DFT results

| compound | symmetry | method | average Bader volume per La atom [Å3] | average Bader volume per Ru atom [Å3] | average Bader volume per Au atom [Å3] |
|---|---|---|---|---|---|
| orthorhombic La5Ru2Au2 intermetallic | Cmce | DFT-r2SCAN | 23.4 | 27.2 | 34.7 |